## the reaction C2H5* → CH3CH* + H* on Ir(100)
rev-vdW-DF2 results
C-H separation at the saddle point for the dissociating bond: 1.52 Å
absolute value of the transition-state imaginary frequency, frozen slab: 687 cm^-1
net QTAIM charge on the adsorbate in the transition state: -0.08 e
E_ZPE(TS) − E_ZPE(IS): -0.12 eV